Within transition-state theory on r2SCAN+rVV10, tetrakis(dimethylamido)hafnium adsorbed on a full inhibitor layer of FC6H4NH2 (bound by FC6H4NH2 → C6H5NF* + ½ H2; 2.7 per nm²), less one molecule per cell, on clean (110) surface of tungsten (1.48 nm² cell) (remark: not checked against measurements; with estimated vibrations) is found to have an Arrhenius desorption activation energy of the intact molecule at 250 °C of 1.25 eV, a log10 of the prefactor of molecular desorption in s⁻¹ at 250 °C of 23.7, a lg(k_des/s⁻¹), molecular desorption, T = 150 °C of 8.8 and a lg(k_des/s⁻¹), molecular desorption, T = 250 °C of 11.6.